Relaxed structures from a DFT study of Ru(CO)5 adsorbed on Ru(0001) precovered with 3.8 CO per nm²

They can include metastable forms and reference structures, such as a clean host or a free molecule. Learned potentials proposed many of the starting structures, and made any amorphous part.

A slab (C11O11Ru101), relaxed in rev-vdW-DF2 with the first 50 atoms held:
123
Lattice="13.5531 0 0 -6.7765 11.7373 0 0 0 25" pbc="T T F"
Ru 0 1.565 6
Ru 2.711 1.565 6
Ru 5.421 1.565 6
Ru 8.132 1.565 6
Ru 10.842 1.565 6
Ru -1.355 3.912 6
Ru 1.355 3.912 6
Ru 4.066 3.912 6
Ru 6.777 3.912 6
Ru 9.487 3.912 6
Ru -2.711 6.26 6
Ru 0 6.26 6
Ru 2.711 6.26 6
Ru 5.421 6.26 6
Ru 8.132 6.26 6
Ru -4.066 8.607 6
Ru -1.355 8.607 6
Ru 1.355 8.607 6
Ru 4.066 8.607 6
Ru 6.776 8.607 6
Ru -5.421 10.955 6
Ru -2.711 10.955 6
Ru 0 10.955 6
Ru 2.711 10.955 6
Ru 5.421 10.955 6
Ru 1.355 0.782 8.138
Ru 4.066 0.782 8.138
Ru 6.777 0.782 8.138
Ru 9.487 0.782 8.138
Ru 12.198 0.782 8.138
Ru 0 3.13 8.138
Ru 2.711 3.13 8.138
Ru 5.421 3.13 8.138
Ru 8.132 3.13 8.138
Ru 10.843 3.13 8.138
Ru -1.355 5.477 8.138
Ru 1.355 5.477 8.138
Ru 4.066 5.477 8.138
Ru 6.777 5.477 8.138
Ru 9.487 5.477 8.138
Ru -2.711 7.825 8.138
Ru 0 7.825 8.138
Ru 2.711 7.825 8.138
Ru 5.421 7.825 8.138
Ru 8.132 7.825 8.138
Ru -4.066 10.172 8.138
Ru -1.355 10.172 8.138
Ru 1.355 10.172 8.138
Ru 4.066 10.172 8.138
Ru 6.777 10.172 8.138
Ru 2.698 10.945 10.227
Ru -0.001 1.549 10.276
Ru 2.696 1.562 10.265
Ru 5.427 1.567 10.271
Ru 8.131 1.571 10.287
Ru 10.845 1.576 10.261
Ru -1.37 3.921 10.263
Ru 1.372 3.919 10.262
Ru 4.069 3.892 10.254
Ru 6.785 3.924 10.289
Ru 9.488 3.904 10.262
Ru 0.006 6.242 10.261
Ru -2.694 6.27 10.265
Ru 2.705 6.268 10.259
Ru 5.427 6.26 10.264
Ru 8.122 6.267 10.27
Ru -4.061 8.585 10.264
Ru -1.368 8.622 10.268
Ru 1.369 8.623 10.269
Ru 4.068 8.578 10.268
Ru 6.785 8.611 10.29
Ru 0 10.946 10.276
Ru -5.407 10.966 10.275
Ru -2.697 10.954 10.261
Ru 5.421 10.964 10.263
Ru 1.388 0.789 12.328
Ru 6.779 0.785 12.327
Ru 2.71 3.131 12.314
Ru 5.452 3.134 12.323
Ru 8.11 3.142 12.343
Ru 10.864 3.146 12.323
Ru -1.347 5.478 12.317
Ru 1.361 5.477 12.316
Ru 6.779 5.499 12.334
Ru -2.7 7.817 12.325
Ru 8.119 7.812 12.335
Ru -1.325 10.17 12.335
Ru 9.464 0.825 12.407
Ru 12.188 0.841 12.403
Ru 0.004 7.821 12.441
Ru 2.685 7.797 12.389
Ru 5.444 7.793 12.414
Ru -4.042 10.136 12.442
Ru 1.364 10.214 12.373
Ru 4.06 10.182 12.361
Ru 6.821 10.169 12.357
Ru 4.09 0.802 12.45
Ru 0.012 3.129 12.452
Ru 4.074 5.433 12.451
Ru 9.488 5.482 12.456
C 4.036 8.598 13.725
C 5.347 11.122 13.811
C 4.244 0.992 14.329
C 0.017 3.09 14.344
C 4.06 5.3 14.342
C 9.532 5.476 14.35
C 0.007 7.609 14.322
C -4.086 9.947 14.329
C 9.268 1.235 14.373
O 6.276 10.626 14.481
Ru 3.119 11.051 14.659
O 3.862 8.808 14.93
O 8.895 2.159 15.028
C 1.385 10.679 15.332
O 4.337 1.103 15.477
O 0.018 3.057 15.501
O 4.049 5.232 15.496
O 9.561 5.481 15.505
O 0.011 7.462 15.47
O -4.116 9.84 15.479
O 0.369 10.519 15.856
C 3.845 11.558 16.375
O 11.05 0.177 17.376

A slab (C11O11Ru101), relaxed in rev-vdW-DF2 with the first 50 atoms held:
123
Lattice="13.5531 0 0 -6.7765 11.7373 0 0 0 25" pbc="T T F"
Ru 0 1.565 6
Ru 2.711 1.565 6
Ru 5.421 1.565 6
Ru 8.132 1.565 6
Ru 10.842 1.565 6
Ru -1.355 3.912 6
Ru 1.355 3.912 6
Ru 4.066 3.912 6
Ru 6.777 3.912 6
Ru 9.487 3.912 6
Ru -2.711 6.26 6
Ru 0 6.26 6
Ru 2.711 6.26 6
Ru 5.421 6.26 6
Ru 8.132 6.26 6
Ru -4.066 8.607 6
Ru -1.355 8.607 6
Ru 1.355 8.607 6
Ru 4.066 8.607 6
Ru 6.776 8.607 6
Ru -5.421 10.955 6
Ru -2.711 10.955 6
Ru 0 10.955 6
Ru 2.711 10.955 6
Ru 5.421 10.955 6
Ru 1.355 0.782 8.138
Ru 4.066 0.782 8.138
Ru 6.777 0.782 8.138
Ru 9.487 0.782 8.138
Ru 12.198 0.782 8.138
Ru 0 3.13 8.138
Ru 2.711 3.13 8.138
Ru 5.421 3.13 8.138
Ru 8.132 3.13 8.138
Ru 10.843 3.13 8.138
Ru -1.355 5.477 8.138
Ru 1.355 5.477 8.138
Ru 4.066 5.477 8.138
Ru 6.777 5.477 8.138
Ru 9.487 5.477 8.138
Ru -2.711 7.825 8.138
Ru 0 7.825 8.138
Ru 2.711 7.825 8.138
Ru 5.421 7.825 8.138
Ru 8.132 7.825 8.138
Ru -4.066 10.172 8.138
Ru -1.355 10.172 8.138
Ru 1.355 10.172 8.138
Ru 4.066 10.172 8.138
Ru 6.777 10.172 8.138
Ru 2.693 10.949 10.23
Ru 0.011 1.56 10.264
Ru 2.7 1.557 10.256
Ru 5.408 1.578 10.282
Ru 8.131 1.574 10.283
Ru 10.84 1.576 10.257
Ru -1.365 3.925 10.265
Ru 1.359 3.923 10.258
Ru 4.077 3.917 10.252
Ru 6.794 3.913 10.278
Ru 9.473 3.912 10.259
Ru 0.008 6.247 10.264
Ru -2.698 6.277 10.268
Ru 2.703 6.258 10.278
Ru 5.414 6.266 10.264
Ru 8.127 6.279 10.258
Ru -4.067 8.59 10.269
Ru -1.373 8.623 10.259
Ru 1.36 8.629 10.264
Ru 4.073 8.593 10.276
Ru 6.792 8.607 10.282
Ru 0.01 10.947 10.279
Ru -5.418 10.963 10.281
Ru -2.698 10.967 10.272
Ru 5.421 10.968 10.264
Ru 1.381 0.794 12.329
Ru 4.087 0.782 12.322
Ru 6.754 0.796 12.33
Ru 5.442 3.118 12.323
Ru 8.113 3.138 12.341
Ru 10.849 3.148 12.313
Ru -1.35 5.49 12.318
Ru 1.371 5.493 12.33
Ru 4.047 5.468 12.323
Ru -2.705 7.837 12.326
Ru 8.127 7.837 12.337
Ru -1.338 10.196 12.33
Ru 9.46 0.836 12.415
Ru 12.186 0.842 12.393
Ru -0.022 3.141 12.445
Ru 6.749 5.5 12.448
Ru 9.513 5.497 12.446
Ru 0.002 7.825 12.44
Ru 2.679 7.8 12.387
Ru 5.424 7.82 12.41
Ru 1.366 10.221 12.379
Ru 4.054 10.189 12.356
Ru 6.815 10.176 12.362
Ru 2.745 3.142 12.451
Ru -4.037 10.17 12.451
C 4.029 8.58 13.737
C 5.311 11.151 13.833
C -0.284 3.087 14.32
C 2.928 3.148 14.336
C 6.546 5.51 14.332
C 9.765 5.479 14.324
C 0.005 7.642 14.323
C -4.01 10.191 14.346
C 9.28 1.245 14.382
O 6.272 10.662 14.465
Ru 3.128 11.053 14.658
O 3.858 8.818 14.936
O 8.923 2.167 15.049
C 1.386 10.696 15.341
O -0.445 3.05 15.466
O 3.027 3.157 15.489
O 6.43 5.51 15.483
O 9.915 5.473 15.471
O 0.012 7.51 15.473
O -4.003 10.205 15.502
O 0.378 10.548 15.882
C 3.863 11.568 16.369
O 11.068 0.189 17.369

A slab (C11O11Ru101), relaxed in rev-vdW-DF2 with the first 50 atoms held:
123
Lattice="13.5531 0 0 -6.7765 11.7373 0 0 0 25" pbc="T T F"
Ru 0 1.565 6
Ru 2.711 1.565 6
Ru 5.421 1.565 6
Ru 8.132 1.565 6
Ru 10.842 1.565 6
Ru -1.355 3.912 6
Ru 1.355 3.912 6
Ru 4.066 3.912 6
Ru 6.777 3.912 6
Ru 9.487 3.912 6
Ru -2.711 6.26 6
Ru 0 6.26 6
Ru 2.711 6.26 6
Ru 5.421 6.26 6
Ru 8.132 6.26 6
Ru -4.066 8.607 6
Ru -1.355 8.607 6
Ru 1.355 8.607 6
Ru 4.066 8.607 6
Ru 6.776 8.607 6
Ru -5.421 10.955 6
Ru -2.711 10.955 6
Ru 0 10.955 6
Ru 2.711 10.955 6
Ru 5.421 10.955 6
Ru 1.355 0.782 8.138
Ru 4.066 0.782 8.138
Ru 6.777 0.782 8.138
Ru 9.487 0.782 8.138
Ru 12.198 0.782 8.138
Ru 0 3.13 8.138
Ru 2.711 3.13 8.138
Ru 5.421 3.13 8.138
Ru 8.132 3.13 8.138
Ru 10.843 3.13 8.138
Ru -1.355 5.477 8.138
Ru 1.355 5.477 8.138
Ru 4.066 5.477 8.138
Ru 6.777 5.477 8.138
Ru 9.487 5.477 8.138
Ru -2.711 7.825 8.138
Ru 0 7.825 8.138
Ru 2.711 7.825 8.138
Ru 5.421 7.825 8.138
Ru 8.132 7.825 8.138
Ru -4.066 10.172 8.138
Ru -1.355 10.172 8.138
Ru 1.355 10.172 8.138
Ru 4.066 10.172 8.138
Ru 6.777 10.172 8.138
Ru 2.7 10.945 10.226
Ru 0 1.545 10.268
Ru 2.7 1.576 10.266
Ru 5.427 1.568 10.267
Ru 8.129 1.569 10.285
Ru 10.847 1.577 10.259
Ru -1.367 3.922 10.268
Ru 1.373 3.916 10.262
Ru 4.069 3.889 10.257
Ru 6.781 3.921 10.287
Ru 9.487 3.906 10.267
Ru -0.008 6.246 10.262
Ru -2.695 6.261 10.258
Ru 2.71 6.266 10.254
Ru 5.427 6.261 10.266
Ru 8.127 6.274 10.261
Ru -4.074 8.602 10.266
Ru -1.354 8.618 10.263
Ru 1.365 8.624 10.267
Ru 4.072 8.58 10.268
Ru 6.774 8.608 10.303
Ru -2.703 10.943 10.26
Ru -5.4 10.963 10.289
Ru -0.002 10.953 10.274
Ru 5.421 10.966 10.259
Ru 1.387 0.78 12.324
Ru 6.771 0.782 12.323
Ru 2.711 3.131 12.321
Ru 5.445 3.125 12.325
Ru 8.105 3.137 12.345
Ru 10.866 3.143 12.321
Ru -1.34 5.477 12.327
Ru 1.359 5.472 12.311
Ru 6.778 5.496 12.333
Ru 8.118 7.828 12.34
Ru -4.067 10.174 12.324
Ru -1.326 10.19 12.334
Ru 9.466 0.825 12.398
Ru 12.191 0.833 12.404
Ru 0.005 3.131 12.45
Ru 9.479 5.462 12.444
Ru 0.041 7.823 12.437
Ru 2.697 7.8 12.381
Ru 5.45 7.79 12.418
Ru -2.708 7.853 12.434
Ru 1.368 10.218 12.376
Ru 4.061 10.182 12.361
Ru 6.839 10.167 12.371
Ru 4.075 0.773 12.459
Ru 4.073 5.431 12.451
C 4.029 8.597 13.727
C 5.333 11.125 13.824
C -0.018 3.057 14.341
C 4.036 5.295 14.342
C 9.482 5.313 14.335
C 0.361 7.565 14.286
C -2.746 8.194 14.3
C 4.098 0.772 14.352
C 9.23 1.223 14.361
O 6.261 10.619 14.487
Ru 3.111 11.057 14.654
O 3.867 8.811 14.932
O 8.819 2.142 15.002
C 1.37 10.66 15.306
O 0.543 7.401 15.419
O -2.76 8.389 15.44
O 4.115 0.77 15.508
O -0.042 3.007 15.497
O 4.009 5.226 15.495
O 9.491 5.243 15.488
O 0.357 10.492 15.833
C 3.82 11.57 16.376
O 11.009 0.187 17.384

A slab (C11O11Ru101), relaxed in rev-vdW-DF2 with the first 50 atoms held:
123
Lattice="13.5531 0 0 -6.7765 11.7373 0 0 0 25" pbc="T T F"
Ru 0 1.565 6
Ru 2.711 1.565 6
Ru 5.421 1.565 6
Ru 8.132 1.565 6
Ru 10.842 1.565 6
Ru -1.355 3.912 6
Ru 1.355 3.912 6
Ru 4.066 3.912 6
Ru 6.777 3.912 6
Ru 9.487 3.912 6
Ru -2.711 6.26 6
Ru 0 6.26 6
Ru 2.711 6.26 6
Ru 5.421 6.26 6
Ru 8.132 6.26 6
Ru -4.066 8.607 6
Ru -1.355 8.607 6
Ru 1.355 8.607 6
Ru 4.066 8.607 6
Ru 6.776 8.607 6
Ru -5.421 10.955 6
Ru -2.711 10.955 6
Ru 0 10.955 6
Ru 2.711 10.955 6
Ru 5.421 10.955 6
Ru 1.355 0.782 8.138
Ru 4.066 0.782 8.138
Ru 6.777 0.782 8.138
Ru 9.487 0.782 8.138
Ru 12.198 0.782 8.138
Ru 0 3.13 8.138
Ru 2.711 3.13 8.138
Ru 5.421 3.13 8.138
Ru 8.132 3.13 8.138
Ru 10.843 3.13 8.138
Ru -1.355 5.477 8.138
Ru 1.355 5.477 8.138
Ru 4.066 5.477 8.138
Ru 6.777 5.477 8.138
Ru 9.487 5.477 8.138
Ru -2.711 7.825 8.138
Ru 0 7.825 8.138
Ru 2.711 7.825 8.138
Ru 5.421 7.825 8.138
Ru 8.132 7.825 8.138
Ru -4.066 10.172 8.138
Ru -1.355 10.172 8.138
Ru 1.355 10.172 8.138
Ru 4.066 10.172 8.138
Ru 6.777 10.172 8.138
Ru 8.125 1.574 10.227
Ru -0.008 6.267 10.249
Ru -1.34 8.612 10.248
Ru -0.007 1.57 10.265
Ru 2.719 1.58 10.257
Ru 5.41 1.56 10.252
Ru 10.858 1.561 10.274
Ru -1.333 3.921 10.276
Ru 1.355 3.899 10.257
Ru 4.051 3.927 10.259
Ru 6.788 3.922 10.251
Ru 9.467 3.897 10.286
Ru -2.718 6.251 10.26
Ru 2.723 6.273 10.252
Ru 5.43 6.252 10.265
Ru 8.132 6.251 10.266
Ru -4.064 8.615 10.265
Ru 1.351 8.597 10.286
Ru 4.057 8.621 10.282
Ru 6.778 8.615 10.271
Ru -5.422 10.943 10.274
Ru -2.726 10.954 10.256
Ru -0.001 10.954 10.285
Ru 2.711 10.965 10.291
Ru 5.428 10.956 10.263
Ru 4.044 0.78 12.315
Ru 12.238 0.777 12.32
Ru 0.002 3.129 12.317
Ru 2.728 3.132 12.318
Ru -1.346 5.479 12.309
Ru 4.077 5.464 12.317
Ru 0.02 7.812 12.324
Ru 2.693 7.825 12.327
Ru 6.769 0.793 12.366
Ru 9.548 0.764 12.4
Ru 5.42 3.133 12.441
Ru 8.153 3.083 12.431
Ru 10.882 3.169 12.351
Ru 6.751 5.467 12.387
Ru 9.527 5.478 12.374
Ru -2.646 7.832 12.431
Ru 5.376 7.814 12.435
Ru 1.364 10.125 12.38
Ru -4.046 10.196 12.371
Ru -1.366 10.171 12.409
Ru 4.061 10.165 12.367
Ru 6.783 10.198 12.373
Ru 1.368 0.808 12.45
Ru 1.362 5.484 12.454
Ru 8.134 7.854 12.463
C 8.112 6.329 13.802
C -0.133 11.007 13.761
C 8.118 9.229 13.916
C 9.295 2.83 14.13
C 5.916 2.731 14.196
C 2.897 11.714 14.226
C 1.377 0.95 14.34
C 1.367 5.487 14.345
C 5.135 7.814 14.32
C -2.447 7.881 14.319
O 10.334 3.4 14.488
Ru 8.217 1.291 14.694
O 3.545 10.81 14.705
O 8.15 6.054 14.962
O 0.116 11.118 14.962
O -5.431 9.495 15.067
O 6.271 2.458 15.299
O 1.382 1.033 15.493
O 1.373 5.489 15.502
O 5.006 7.817 15.468
O -2.348 7.903 15.47
C 8.911 1.361 16.489
O 9.397 1.434 17.525
